Computed values

Formula; Case; Theory; Remark; Fermi-referenced Cu 2p3/2 XPS binding energy calibrated to a single measured peak [eV]; ΔEB(Cu 2p3/2) relative to the substrate line [eV]
clean Cu(111); "surface Cu atom (bonded to 9 Cu, and to Cl of the adsorbate; 0.1 Å above the adsorbate-free surface's top heavy atom) beside intact adsorbed SiMe3Cl, surface coverage 1.14 nm⁻²"; PBEsol ΔSCF on r²SCAN+rVV10 geometries; its lab check passed, but had no case like this; 932.54; -0.27